Calculated properties

| formula | space group | system | functional | remark | result |
|---|---|---|---|---|---|
| Ta2NbC3 | Immm, No. 71 | - | PBE | - | density of states within about 0.4 eV of the Fermi level 0.339 states/eV per atom |
| AuInTe2 | R3m | Sb substituting for Te (next to 3 Au and 1 In), 1 in 14 | LDA | doubtful | density of states within about 0.4 eV of the Fermi level 0.188 states/eV per atom |
| TiTaSi4 | F222, No. 22 | In incorporated on the Si sublattice (10-fold site), 1/24 substitution | PBEsol | - | density of states within about 0.4 eV of the Fermi level 0.273 states/eV per atom |
| Ti3CN2 | P-3m1, No. 164 | O incorporated on the N sublattice, 1/8 substitution | PBEsol | - | density of states within about 0.4 eV of the Fermi level 0.385 states/eV per atom |
| cubic RuTe2 | - | - | rSCAN | - | density of states within about 0.4 eV of the Fermi level 0.416 states/eV per atom |
| B1 HfN | - | neutral vacancy on the Hf sublattice, 32 atoms/cell | PBEsol | - | density of states within about 0.4 eV of the Fermi level 0.281 states/eV per atom |
| Hf4CN2 | I4/mmm | B substituting for N, 1 in 10 | r2SCAN | - | density of states within about 0.4 eV of the Fermi level 0.411 states/eV per atom |
| Ti5Al2C3 MAX phase | - | neutral antisite Al on the Ti sublattice (site 3 of 3), 40 atoms/cell | r2SCAN | - | density of states within about 0.4 eV of the Fermi level 0.307 states/eV per atom |
| Mo3Re | P4/mmm, No. 123 | - | r2SCAN | - | density of states within about 0.4 eV of the Fermi level 0.764 states/eV per atom |
| AgAl | P-6m2 | neutral Al vacancy, 36-atom cell | LDA | - | density of states within about 0.4 eV of the Fermi level 0.236 states/eV per atom |
| W3GeSi5 | Fmm2, No. 42 | neutral vacancy on the Si sublattice (next to 1 Ge, 4 Si and 5 W), 27 atoms/cell | r2SCAN+D3(BJ)-ATM | - | density of states within about 0.4 eV of the Fermi level 0.323 states/eV per atom |
| In4Ga2As3Sb3 | Cm, No. 8 | - | PBE+D3(BJ) | - | density of states within about 0.4 eV of the Fermi level 0.078 states/eV per atom |
| IrPt3Si4 | Pm, No. 6 | - | PBE | - | density of states within about 0.4 eV of the Fermi level 0.234 states/eV per atom |
| TaWSe4 | - | 2D form | r2SCAN+rVV10 | - | density of states within about 0.4 eV of the Fermi level 0.446 states/eV per atom |
| KAu4In6 | P-6m2, No. 187 | Cd incorporated on the In sublattice (4-fold site), 8.33% Cd doping | r2SCAN | - | density of states within about 0.4 eV of the Fermi level 0.343 states/eV per atom |
| Si5C3Ge2 | R3m, No. 160 | - | vdW-DF2 | - | density of states within about 0.4 eV of the Fermi level 0.237 states/eV per atom |
| ordered Sn0.25Si0.25Ge0.5 | Pmn2_1, No. 31 | neutral antisite Ge on the Si sublattice, 32 atoms/cell | PBEsol | - | density of states within about 0.4 eV of the Fermi level 0.058 states/eV per atom |
| ordered NbAs0.75P0.25 | Cm, No. 8 | Sb incorporated on the P sublattice, 1/6 substitution | rev-vdW-DF2 | - | density of states within about 0.4 eV of the Fermi level 0.291 states/eV per atom |
| Tl2VCS | P-6m2, No. 187 | Pb incorporated on the Tl sublattice, 12.5% Pb doping | MS2 | - | density of states within about 0.4 eV of the Fermi level 0.259 states/eV per atom; spin polarisation near the Fermi level 22.60 %; net spin moment of the cell 4.119 μB; largest spin moment on one atom 1.354 μB |
| fcc Ag | - | neutral vacancy, 27 atoms/cell | PBEsol | doubtful | density of states within about 0.4 eV of the Fermi level 0.332 states/eV per atom |
| Zr2CSn MAX phase | P6_3/mmc, No. 194 | N incorporated on the C sublattice, 1/8 substitution | r2SCAN | - | density of states within about 0.4 eV of the Fermi level 0.382 states/eV per atom |
| TaSSe | P3m1, No. 156 | As incorporated on the Se sublattice (site 4 of 4), 25% As doping | PBE+D3(BJ) | - | density of states within about 0.4 eV of the Fermi level 0.734 states/eV per atom |
| NbMo2CN2 | P-6m2, No. 187 | - | rVV10 | - | density of states within about 0.4 eV of the Fermi level 0.273 states/eV per atom |
| AlSi2 | R-3m, No. 166 | - | PBEsol | doubtful | density of states within about 0.4 eV of the Fermi level 0.329 states/eV per atom |
| TaW2N3 | R32 | Bi substituting for Ta, under +2% of biaxial strain in the (0001) plane, 1 in 4 | revPBE | - | density of states within about 0.4 eV of the Fermi level 0.432 states/eV per atom |
| Al4Zr2C5 | R-3m, No. 166 | Cd incorporated on the Al sublattice (site 2 of 2), 8.33% Cd doping | LDA | - | density of states within about 0.4 eV of the Fermi level 0.189 states/eV per atom |
| romarchite (SnO) | - | N incorporated on the O sublattice, 5% N doping | LDA | - | density of states within about 0.4 eV of the Fermi level 0.089 states/eV per atom |
| TaTi3Si4 | Pmmm, No. 47 | Sn incorporated on the Ta sublattice, 1/4 substitution | PBEsol | - | density of states within about 0.4 eV of the Fermi level 0.576 states/eV per atom |
| cubic Laves phase HfW2 | - | neutral vacancy on the W sublattice, 24 atoms/cell | PBE | - | density of states within about 0.4 eV of the Fermi level 0.702 states/eV per atom |
| RuNiSi4 | P4/mmm, No. 123 | - | RPBE | - | density of states within about 0.4 eV of the Fermi level 0.358 states/eV per atom |
| Hf2SSeTe2 | P3m1, No. 156 | - | LDA | - | density of states within about 0.4 eV of the Fermi level 0.207 states/eV per atom |
| ZrTiCu2 | Cm | Co substituting for Cu (site 1 of 3), 1 in 12 | PBEsol | - | density of states within about 0.4 eV of the Fermi level 1.041 states/eV per atom |